DFT results

DD-PBE0 run on O_i in a-In-Ga-O (In:Ga = 1:1), where, in charge state 0, a peroxide bond joins an O lying 2.00 Å from Ga and 2.16 Å from In to an O lying 2.22, 2.34 and 2.53 Å from three In atoms, E_F at the conduction band bottom, referenced to half the energy of O2 (remark: a learned potential made the glass; not checked against measurements, and a related check on crystals missed; a single hole may be bound too weakly; one site in one model) finished: formation energy (charge -1) = 0.17 eV
HSE06 on r²SCAN geometries run on amorphous indium gallium zinc oxide with an atomic ratio of In:Ga:Zn = 1:3:2, O atom (neighbours Ga at 1.90 Å (which has 3 O), Ga at 2.14 Å (5 O), In at 2.20 Å (5 O), In at 2.21 Å (5 O); 2.29 Å from the defect) at an O vacancy (charge +1; the missing O was bonded to 1 In, 1 Ga and 2 Zn; nearest metals Ga at 1.6 Å, Zn at 1.9 Å, Zn at 2.3 Å, In at 2.7 Å and Ga at 3.5 Å) (remark: a learned potential made the glass; this form is never the stable one in HSE06) finished: net s spin on the atom (in its PAW sphere) = 0.006 electrons, net p spin on the atom (in its PAW sphere) = 0.048 electrons
transition-state theory on r²SCAN+rVV10 run on disordered RuO2 layer on Ru(0001), with 3.8 OH per nm² (a model of ruthenium's native oxide), reaction [C6H6N]* + HfCl4 → Cl* + [C6H6N]HfCl3 at a full inhibitor layer of aniline (bound by aniline + OH* → C6H6N* + H2O; 3.8 per nm²), 1.57 nm² cell, gas at 10 Pa (remark: not checked against measurements; from a constrained structure, not a true saddle; one patch of a glass that a learned potential made; the products lie above the transition state; with estimated vibrations) finished: log10 of the net rate per site in s⁻¹, ignoring competing reactions (150 °C) = -6.5, log10 of the net rate per site in s⁻¹, ignoring competing reactions (250 °C) = -5.6, log10 of the net rate per site in s⁻¹, ignoring competing reactions (350 °C) = -5.0
PBEsol + non-self-consistent spin-orbit coupling on rescaled r²SCAN geometries run on PtSi (Pnma) (remark: not checked against measurements) finished: bulk ballistic conductance per area at 300 K (along [100]) = 0.451 ×10¹⁵ S/m²
PBEsol run on antipolar Pbca-ZrO2 with 6.25% of the host cations replaced by carbon, relaxed lattice parameters and positions (zero stress), one Zr30C2O64 SQS, no configurational averaging (remark: not checked against measurements) finished: shortest edge of the pseudocubic cell = 5.040 Å, middle edge of the pseudocubic cell = 5.080 Å, longest edge of the pseudocubic cell = 5.236 Å
ωB97M-V/SMD//B3LYP-D4 with no outer waters run on aqueous [RuI(H2O)5]²⁺, octahedral, doublet finished: Wiberg bond order from Ru to I = 0.77, lowest Wiberg bond order from Ru to water = 0.28, highest Wiberg bond order from Ru to water = 0.40
RPBE run on S at the [001] Σ13 (510) symmetric tilt grain boundary in bcc Mo, one solute per 0.76 nm² of boundary area (remark: only its sign in r2SCAN was checked against measurements) finished: Rice-Wang change in the work of separation per solute atom (negative if embrittling) (solute left where the cleavage finds it) = -1.86 eV
ωB97M-V//ωB97X-D3(BJ) run on the gas-phase dissociative ionization e⁻ + PHMe2 → PHMe + CH3⁺ + 2 e⁻ (remark: not checked against measurements) finished: thermochemical threshold energy at 0 K = 12.85 eV
PBEsol ΔSCF on HSE06 geometries run on Si3N4 with an overlayer of SiO2 (model 2), N atom (bonded to 4 Si at 1.80 to 2.03 Å; 2.0 Å from the defect's centre; 5.5 Å into the amorphous Si3N4 from the interface) at a Si dangling bond (backed by three N) (charge +1; 6.4 Å into the amorphous Si3N4 from the interface) in a stack (remark: atoms' shifts narrowly missed their lab check; one small model of the interface) finished: core-level N 1s binding-energy shift (relative to the mean line inside the amorphous Si3N4 without the defect) = 1.93 eV, initial-state part of the N 1s shift (relative to the mean line inside the amorphous Si3N4 without the defect) = 2.20 eV, final-state (screening) part of the N 1s shift (relative to the mean line inside the amorphous Si3N4 without the defect) = -0.27 eV
PBEsol run on Ti at the Cu(111)/N-terminated wurtzite AlN(000-1) coincidence interface, solute coverage 1 atom per 0.72 nm², 13:9 coincidence cell, 13.9° rotation, AlN strained -2.2% and -2.2% (remark: the same calculation in r2SCAN missed its lab check; an idealized interface, with no sites tried inside the AlN; the fracture surfaces are metastable; the conductor would break within itself first; includes a transfer of charge that parted faces wouldn't have) finished: Rice-Wang change in the work of separation per solute atom (negative if embrittling) (solute on the AlN fracture surface) = -4.69 eV
HSE06 on r²SCAN geometries run on amorphous In-Ga-Zn oxide (In:Ga:Zn = 4:2:3), O atom (bonded to 2 In and 1 Ga; 2.85 Å from the defect) at an O vacancy holding one H (charge +1; as H on metal; the missing O was bonded to 3 In and 1 Zn; nearest metals In at 1.9 Å, Zn at 2.0 Å, In at 2.5 Å, In at 3.1 Å and Zn at 3.5 Å) (remark: such values missed their lab check; a learned potential made the glass) finished: quadrupole coupling C_Q of ¹⁷O = 4.04 MHz
r²SCAN ΔSCF on r²SCAN+rVV10 geometries run on amorphous Al2O3 with 7.2 F per nm², surface Al atom (bonded to F and 4 O, and to O of the adsorbate; 1.8 Å below the adsorbate-free surface's top heavy atom) beside intact adsorbed CoCp(CO)2, coverage 0.90 per nm² (remark: its lab check passed, but had no case like this; one small patch, and a learned potential made the glass; the surface is metastable, as it has a lower form; a bond of the surface opens) finished: core-level Al 2p3/2 binding-energy shift (relative to the substrate's own line) = 0.60 eV, initial-state part of the Al 2p3/2 shift (relative to the substrate's own line) = 0.56 eV, final-state (screening) part of the Al 2p3/2 shift (relative to the substrate's own line) = 0.04 eV